Within DFT (PBEsol), a neutral Ga-on-Ir antisite (site 1 of 3) in La2Ir4CuGa3 (P-4m2) (30-atom cell, from the pure elements) is found to have a formation energy of 0.51 eV.
Within DFT (PBEsol), a neutral interstitial H atom (H_i) in niobium nitride Nb3N2 (R-3c, #167) (Nb-rich environment, 40 atoms per supercell) is found to have a formation energy of -0.11 eV.
A neutral vacant Tl site (VTl) (12-fold site) in BrTe2Tl5 (I4/mcm, #140) (32-atom cell, μi = μi(pure element)) was studied in DFT (PBEsol) (remark: doubtful: a label or description may not fit the structure that was computed), where its formation energy equals 0.79 eV.
Within hybrid DFT (HSE06), a neutral vacant N site (VN) (site 1 of 3) in yttrium scandium nitride YScN2 (C2, #5) (36-atom cell, μi = μi(pure element)) (remark: doubtful: it includes the strain energy of another functional's geometry) is found to have a formation energy of 3.57 eV.
Within DFT (PBEsol), a neutral Al-on-Ni antisite (site 4 of 4) in Ta2Ni9Al (P4/mmm) (48-atom cell, from the pure elements) is found to have a formation energy of 1.01 eV.
A neutral Nb interstitial in HfNbInC (P-3m1) (32-atom cell, from the pure elements) was studied in DFT (r2SCAN), where its formation energy equals 5.24 eV.
Within r2SCAN+SOC, a neutral vacant W site (VW) (next to 9 Al and 3 Cu) in W-Ag-Cu-Al compound W2AgCuAl8 (P312, #149) (36-atom cell, μi = μi(pure element)) (remark: doubtful: it includes the strain energy of another functional's geometry) is found to have a formation energy of 1.34 eV.
Within OFR2, a neutral vacant Cd site (VCd) (next to 1 O) in Cd2OS (P3m1, #156) (36-atom cell, μi = μi(pure element)) (remark: doubtful: it includes the strain energy of another functional's geometry) is found to have a formation energy of 3.49 eV.
A neutral Si antisite on the Ge site (SiGe) (site 1 of 3) in CGe3Si6 (Imm2, #44) (50-atom cell, μi = μi(pure element)) was studied in DFT (LDA) (remark: doubtful: it includes the strain energy of another functional's geometry), where its formation energy equals -0.06 eV.
A neutral Ag antisite on the Sc site (AgSc) (8-fold site) in Sc-Pd-Ag compound Sc4PdAg3 (P4/mmm, #123) (32-atom cell, μi = μi(pure element)) was studied in DFT (r2SCAN), where its formation energy equals 0.78 eV.
A neutral vacant vanadium site (Va_V) in V-Cu-Al compound VCu5Al2 (Pmmm, #47) (32-atom cell, μi = μi(pure element)) was studied in hybrid DFT (HSE06) (remark: doubtful: it includes the strain energy of another functional's geometry), where its formation energy equals 1.16 eV.
A neutral Cu vacancy in Mg3Y3Cu2Ga (P31m) (27-atom cell, from the pure elements) was studied in PET-OMAD-S (machine-learned potential), where its formation energy equals 0.99 eV.
A neutral N antisite on the C site (NC) (site 2 of 2) in C4NNb5 (R-3m, #166) (40-atom cell, μi = μi(pure element)) was studied in PET-OMat-S (machine-learned potential), where its formation energy equals -1.10 eV.
A neutral vacant Se site (Va_Se) (next to 3 V) in platinum vanadium selenide PtV2Se6 (C2/m, #12) (27-atom cell, μi = μi(pure element)) was studied in HSE06+D3(BJ) (remark: doubtful: it includes the strain energy of another functional's geometry), where its formation energy equals 1.03 eV.
A neutral vacant Pt site (VPt) in Ti-Pt-Al compound TiPtAl (P63/mmc, #194) (36-atom cell, μi = μi(pure element)) was studied in hybrid DFT (HSE06) (remark: doubtful: it includes the strain energy of another functional's geometry), where its formation energy equals 3.50 eV.
A neutral vacant Si site (VSi) (next to 4 Sn) in Ge4Si3Sn5 (Pm, #6) (24-atom cell, μi = μi(pure element)) was studied in hybrid DFT (HSE06) (remark: doubtful: it includes the strain energy of another functional's geometry), where its formation energy equals 1.25 eV.
Within PET-OMat-S (machine-learned potential), a neutral vacant Cu site (VCu) (next to 3 Cu, 8 Ni and 1 Ta) in Ta-Ni-Cu compound TaNi6Cu5 (P2/m, #10) (24-atom cell, μi = μi(pure element)) is found to have a formation energy of 1.68 eV.
Within DFT (PBEsol), a neutral interstitial O atom (O_i) in Al4AsGa4N7 (Cm, #8) (32-atom cell, μi = μi(pure element)) is found to have a formation energy of -1.17 eV.
Within PET-MAD-S 1.6 (machine-learned potential), a neutral vacant As site (VAs) (site 2 of 4) in indium gallium arsenide In5Ga2As7 (I-4m2, #119) (28-atom cell, μi = μi(pure element)) is found to have a formation energy of 2.60 eV.
Within DFT (r2SCAN), a neutral Mg-on-Au antisite (next to 3 In and 6 Mg) in MgAuIn (P-62m) (27-atom cell, from the pure elements) is found to have a formation energy of 1.16 eV.
Within SCAN+rVV10, a neutral vacant Al site (VAl) (site 4 of 4) in Ti-Al compound TiAl7 (C2/m, #12) (Al-rich environment, 32 atoms per supercell) (remark: doubtful: it includes the strain energy of another functional's geometry) is found to have a formation energy of 1.83 eV.
Within MACE-MPA-0 (machine-learned potential), a neutral Bi vacancy (site 2 of 2) in Sc5SbBi4 (Immm) (30-atom cell, from the pure elements) is found to have a formation energy of 2.45 eV.
Within DFT (PBEsol), a neutral vacant P site (VP) (site 3 of 3) in Ga4P3Sb (P3m1, #156) (32-atom cell, μi = μi(pure element)) is found to have a formation energy of 2.83 eV.
A neutral Ag antisite on the Ga site (AgGa) in silver gallium aluminum selenide Ag2GaAlSe4 (I-4, #82) (32-atom cell, μi = μi(pure element)) was studied in DFT (LDA) (remark: doubtful: it includes the strain energy of another functional's geometry), where its formation energy equals 2.64 eV.
A neutral Cd vacancy (site 1 of 3) in Cd5S3Se2 (C2) (30-atom cell, from the pure elements) was studied in r2SCAN+D3(BJ) (remark: doubtful: it includes the strain energy of another functional's geometry), where its formation energy equals 3.95 eV.
Within r2SCAN+SOC, a neutral In antisite on the Sn site (InSn) in Cu-In-Sn compound Cu4In3Sn (Pmm2, #25) (32-atom cell, μi = μi(pure element)) (remark: doubtful: it includes the strain energy of another functional's geometry) is found to have a formation energy of -0.16 eV.
A neutral Sr vacancy in SrMg2InGe (I4mm) (25-atom cell, from the pure elements) was studied in hybrid DFT (HSE06) (remark: doubtful: it includes the strain energy of another functional's geometry), where its formation energy equals 2.76 eV.
A neutral vacant Si site (VSi) (site 2 of 2) in platinum palladium silicide PtPdSi2 (P21/m, #11) (32-atom cell, μi = μi(pure element)) was studied in DFT (PBEsol), where its formation energy equals 1.09 eV.
Within DFT (PBEsol), a neutral Kr interstitial in K7TaAs4 (Pmn21) (24-atom cell, from the pure elements) is found to have a formation energy of 1.19 eV.
Within MACE-MPA-0 (machine-learned potential), a neutral vacant La site (VLa) in La-Pt-Bi compound LaPtBi (P63mc, #186) (54-atom cell, μi = μi(pure element)) is found to have a formation energy of 3.14 eV.
A neutral Al vacancy (site 1 of 2) in Y3AlO6 (R-3) (40-atom cell, from the pure elements) was studied in hybrid DFT (HSE06) (remark: doubtful: it includes the strain energy of another functional's geometry), where its formation energy equals 14.64 eV.
A neutral Pt-on-Ga antisite (5-fold site) in SrPtGa6 (P4/mmm) (32-atom cell, from the pure elements) was studied in DFT (LDA) (remark: doubtful: it includes the strain energy of another functional's geometry), where its formation energy equals -1.04 eV.